DFT results

Task: estimate the r²SCAN+rVV10 result for a bromine-on-sulfur substitution (site 4 of 8) in monoclinic Mo4S8Se2W in Cm (site fraction 1/24).
Answer: total spin magnetic moment of the cell 1 μ_B and largest on-site spin moment 0.361 μ_B

Q: What does r2SCAN give for a phosphorus-on-sulfur substitution (site 2 of 3) in hexagonal BeCrS7Y3 in P63 (site fraction 1/14) (remark: not the ground state)?
A: The total spin magnetic moment of the cell is 5 μ_B and the largest on-site spin moment is 2.765 μ_B.

Task: estimate the r2SCAN result for a cadmium-on-aluminum substitution in monoclinic Al2InN4Sc in C2/m (site fraction 1/8).
Answer: total spin magnetic moment of the cell 1 μ_B and largest on-site spin moment 0.138 μ_B

Q: What does r2SCAN give for a scandium-on-gadolinium substitution in A-gadolinium sesquioxide (site fraction 1/12)?
A: The total spin magnetic moment of the cell is 77 μ_B and the largest on-site spin moment is 6.751 μ_B.

Q: What does r2SCAN give for neutral niobium on the nickel site (site 5 of 5) in tetragonal CrNbNi14 in P4/mmm (32-atom supercell) (remark: doubtful)?
A: The total spin magnetic moment of the cell is 13.12 μ_B.

Task: estimate the r2SCAN result for the neutral lithium interstitial in rhombohedral strontium hafnium oxide in R-3 (30-atom supercell).
Answer: total spin magnetic moment of the cell 0.999 μ_B and largest on-site spin moment 0.040 μ_B

Task: estimate the PBEsol+U result for a zinc-on-lead substitution in α-plumbic oxide in Pbcn (site fraction 1/8).
Answer: total spin magnetic moment of the cell 2.031 μ_B and largest on-site spin moment 0.434 μ_B

Task: estimate the LDA result for the neutral selenium vacancy (site 2 of 2) in trigonal Mo2Se2Te4V in P3m1 (36-atom supercell) (remark: doubtful: the moment doesn't fit the electron count, so bands are partly filled on this k-mesh).
Answer: total spin magnetic moment of the cell 3.282 μ_B and largest on-site spin moment 0.962 μ_B

Task: estimate the r²SCAN+rVV10 result for a neutral Cr vacancy (site 2 of 2) in Cr3Mn3O8 in C2/m (28-atom cell) (remark: not the ground state).
Answer: total spin magnetic moment of the cell 40 μ_B and largest on-site spin moment 4.068 μ_B

Q: What does mTASK give for Cl substituting for S (4-fold site) in Ba2Cu3VS6 in C2/c (1 in 12)?
A: The total spin magnetic moment of the cell is 1 μ_B and the largest on-site spin moment is 1.543 μ_B.

Q: What does r2SCAN give for a phosphorus-on-oxygen substitution (site 3 of 3) in orthorhombic AgAuBa4O6 in Cmcm (site fraction 1/12) (remark: doubtful)?
A: The total spin magnetic moment of the cell is 0.500 μ_B and the largest on-site spin moment is 0.188 μ_B.

Q: What does r2SCAN give for Pb substituting for Sc in zircon-type ScVO4 in I41/amd (1 in 6)?
A: The total spin magnetic moment of the cell is 1 μ_B and the largest on-site spin moment is 0.218 μ_B.

Q: What does r²SCAN+D3(BJ) give for Si substituting for Sb (10-fold site) in RbKAuSb in Amm2 (1 in 8)?
A: The total spin magnetic moment of the cell is 1 μ_B and the largest on-site spin moment is 0.206 μ_B.

Task: estimate the PBEsol result for a nitrogen-on-sulfur substitution (site 1 of 3) in trigonal Cd5S6Zn in P31m (site fraction 1/18) (remark: doubtful).
Answer: total spin magnetic moment of the cell 0.246 μ_B and largest on-site spin moment 0.061 μ_B

Q: What does r²SCAN+D3(BJ) give for In substituting for Cd (next to 3 S and 1 Te) in MgCd2STe2 in P3m1 (1 in 8) (remark: doubtful: the moment doesn't fit the electron count, so bands are partly filled on this k-mesh)?
A: The total spin magnetic moment of the cell is 0.556 μ_B and the largest on-site spin moment is 0.134 μ_B.

Q: What does r2SCAN give for a molybdenum-on-vanadium substitution in tetragonal O6Ta2V in P42/mnm (site fraction 1/4) (remark: not the ground state)?
A: The total spin magnetic moment of the cell is 11 μ_B and the largest on-site spin moment is 2.220 μ_B.